DFT results

Formula	System	Theory	Remark	Internuclear distance r between the attacked gallium and the leaving oxygen [Å]	Distance of the molecule's oxygen atom from the attacked gallium atom [Å]	Distance between the O of the molecule and the transferred H [Å]	Leaving O–transferred H separation [Å]
amorphous InGaZnO4	reaction Ga-O + H2O → Ga-OH + H-O of one molecule with one Ga-O bond, at one 1.84 Å bond picked for a low transition state and for a low product, with the attacked Ga bonded to 4 O, and the leaving O to 2 Ga and 1 Zn at angles of 111° and 123° to the bond, in the product	r²SCAN+rVV10	a learned potential made the glass; other bonds change too; the molecule splits at another bond first; the attacked bond doesn't fully break	1.93	1.98	2.20	0.97